{"formula": "bare (001) surface of monoclinic HfO₂", "case": "surface Hf atom (bonded to 4 O, and to Cl of the adsorbate; 0.9 Å below the adsorbate-free surface's top heavy atom) beside intact adsorbed SiMe3Cl, at a coverage of 0.95/nm²", "xc": "PBEsol ΔSCF on r²SCAN+rVV10 geometries", "remark": "its lab check passed, but had no case like this; the surface is metastable, as it has a lower form; at best metastable, as a reacted form is lower; a bond of the surface opens; less sure for a transition metal in a compound", "E_B(Hf 4f7/2) − E_B(substrate Hf 4f7/2) [eV]": 0.26}